Calculated properties

With r2SCAN meta-GGA, we obtain for GaSc6Sb2 [P-62m, No. 189] an elastic constant (C11) of 136 GPa, an elastic constant (C12) of 53.9 GPa, an elastic constant (C13) of 46.2 GPa, an elastic constant (C33) of 120 GPa and an elastic constant (C44) of 47.8 GPa.

Calculations on GaInLa2Se5 [Cmc2_1, No. 36] with r2SCAN+rVV10 yield an elastic constant (C44) of 1.8 GPa, an elastic constant (C55) of 40.4 GPa and an elastic constant (C66) of 0.0 GPa.

Calculations on Sn2CuEu [Cmcm, No. 63] with r2SCAN meta-GGA yield an elastic constant (C11) of 79.9 GPa, an elastic constant (C12) of 33.5 GPa, an elastic constant (C13) of 41.2 GPa, an elastic constant (C22) of 111 GPa, an elastic constant (C23) of 53.2 GPa and an elastic constant (C33) of 104 GPa.

With r2SCAN meta-GGA, we obtain for ordered CaMg0.5Zn0.5 [P4/mmm, No. 123] an elastic constant (C11) of 50.0 GPa, an elastic constant (C12) of 17.6 GPa, an elastic constant (C13) of 25.1 GPa, an elastic constant (C33) of 36.9 GPa, an elastic constant (C44) of 32.5 GPa and an elastic constant (C66) of 20.5 GPa.

With r2SCAN meta-GGA, we obtain for SnInMg2Sr [I4mm, No. 107] an elastic constant (C11) of 74.2 GPa, an elastic constant (C12) of 23.6 GPa, an elastic constant (C13) of 22.1 GPa, an elastic constant (C33) of 91.1 GPa, an elastic constant (C44) of 33.9 GPa and an elastic constant (C66) of 24.6 GPa.

Calculations on La6Ge2Te3S [C2/m, No. 12] with r2SCAN+rVV10 yield an elastic constant (C46) of -10.4 GPa.

Calculations on VAl2MgO6 [P1, No. 1] with r2SCAN+U yield an elastic constant (C24) of 31.2 GPa, an elastic constant (C25) of -7.0 GPa, an elastic constant (C26) of -2.6 GPa, an elastic constant (C34) of 12.2 GPa, an elastic constant (C35) of -2.6 GPa and an elastic constant (C36) of -1.1 GPa.

With r2SCAN+U, we obtain for Fe2P5O15 [Pc, No. 7] an elastic constant (C11) of 148 GPa, an elastic constant (C12) of 40.2 GPa, an elastic constant (C13) of 73.8 GPa, an elastic constant (C22) of 89.7 GPa, an elastic constant (C23) of 45.1 GPa and an elastic constant (C33) of 161 GPa.

With r2SCAN meta-GGA, we obtain for AlAu3Cu4 [Immm, No. 71] an elastic constant (C11) of 175 GPa, an elastic constant (C12) of 139 GPa, an elastic constant (C13) of 145 GPa, an elastic constant (C22) of 205 GPa, an elastic constant (C23) of 133 GPa and an elastic constant (C33) of 196 GPa.

With r2SCAN meta-GGA, we obtain for BaCa(HPO4)2 [P21/c] an elastic constant (C46) of -3.9 GPa.

Calculations on SnEuP [P4/nmm, No. 129] with r2SCAN+rVV10 yield an elastic constant (C11) of 96.2 GPa, an elastic constant (C12) of 47.1 GPa, an elastic constant (C13) of 10.2 GPa, an elastic constant (C33) of 157 GPa, an elastic constant (C44) of 23.1 GPa and an elastic constant (C66) of 60.3 GPa.

With r2SCAN meta-GGA, we obtain for OsZrP [Pnma, No. 62] an elastic constant (C44) of 140 GPa, an elastic constant (C55) of 139 GPa and an elastic constant (C66) of 122 GPa.

Calculations on ordered W0.25Mo0.75 [C2/m, No. 12] with r2SCAN meta-GGA yield an elastic constant (C11) of 470 GPa, an elastic constant (C12) of 171 GPa, an elastic constant (C13) of 211 GPa, an elastic constant (C22) of 510 GPa, an elastic constant (C23) of 173 GPa and an elastic constant (C33) of 470 GPa.

With r2SCAN meta-GGA, we obtain for WCaBa2N4 [Fddd, No. 70] an elastic constant (C11) of 133 GPa, an elastic constant (C12) of 50.0 GPa, an elastic constant (C13) of 60.4 GPa, an elastic constant (C22) of 161 GPa, an elastic constant (C23) of 60.1 GPa and an elastic constant (C33) of 120 GPa.

With r2SCAN meta-GGA, we obtain for Cr2Ni6Pt [C2/m] an elastic constant (C46) of 1.0 GPa.

With r2SCAN meta-GGA, we obtain for SrCa4Mg2 [Cmmm] an elastic constant (C11) of 42.1 GPa, an elastic constant (C12) of 7.8 GPa, an elastic constant (C13) of 10.4 GPa, an elastic constant (C22) of 38.7 GPa, an elastic constant (C23) of 15.5 GPa and an elastic constant (C33) of 23.7 GPa.